Simulation summary

compound & space group & system & theory & band gap of the r2SCAN+U starting point for G0W0 [eV] \\
\hline
NiPd$_3$O$_6$ (nickel palladium oxide) & Pbam, No. 55 & start: r²SCAN+U & DFT (r²SCAN+U) & 0.38 \\